Simulation summary

r2SCAN gives Mn2VS3 [P63/mcm, hexagonal] a theoretical minimum direct energy gap of 1.51 eV.
When TlF (Pbcm) is measured, the density is 8.23 g/cm³ (277 K). HSE06 predicts that tetragonal thallium(I) fluoride [P4/nmm, tetragonal] has a theoretical minimum direct energy gap of 4.20 eV, a crystal density of 7.69 g/cm3 and a ΔE vs. competing phases of 10 meV/atom.
When CsPbBr3 (orthorhombic, Pnma) is measured, the density is 4.86 g/cm³. HSEsol predicts that cesium lead bromide (CsPbBr3) [Cmcm, orthorhombic] has a theoretical minimum direct energy gap of 4.13 eV, a crystal density of 4.86 g/cm3 and a ΔE vs. competing phases of 50 meV/atom.
HSE06 predicts that NaHoO2 [R-3m] (remark: 4f levels left out) has a theoretical minimum direct energy gap of 5.80 eV.
HSE06 predicts that AgAl2Te3Br [Cm, monoclinic] has a theoretical minimum direct energy gap of 2.15 eV.
r2SCAN+D4 gives CPNCl2 [P21] a theoretical minimum direct energy gap of 3.94 eV.
PBE predicts that half-Heusler TbPdSb (remark: 4f levels left out) has a theoretical minimum direct energy gap of 0.90 eV.
PBE predicts that stranskiite (CuZn2(AsO4)2) has a theoretical minimum direct energy gap of 1.03 eV.
r2SCAN+rVV10 predicts that LaYH4Cl2 [R3m] has a theoretical minimum direct energy gap of 2.62 eV.
r2SCAN+U gives Ni2Al2O5 [Pmma, orthorhombic] a theoretical minimum direct energy gap of 3.60 eV.
HSE06 gives CsMgAs [P63/mmc, hexagonal] a theoretical minimum direct energy gap of 1.34 eV.
HSE06 gives K2C2O5 [P21] a theoretical minimum direct energy gap of 7.00 eV.
HSE06 gives CrV2SbO8 [C2/m] a theoretical minimum direct energy gap of 2.40 eV and a crystal density of 5.48 g/cm3.
r2SCAN gives Ba4CuO5 [P21/m] a theoretical minimum direct energy gap of 1.11 eV.
r2SCAN+U predicts that Ba2CoO4 [C2/m] has a theoretical minimum direct energy gap of 1.92 eV.
HSE06 predicts that Li9NSe3 [Pm-3m, cubic] has a theoretical minimum direct energy gap of 3.19 eV.